Calculated properties

At the DFT-PBEsol level, Nd2PtCu (Amm2, No. 38) shows a net magnetic moment μ of 1.90 μB per atom.